First-principles data

LiLaNpO5 (space group #15); r2SCAN+U; energy above the ground-state hull 42 meV per atom; crystallographic density D_x 6.53 g cm⁻³
Ta2Mo3 (space group #166); DFT (r2SCAN); formation energy -0.19 eV atom⁻¹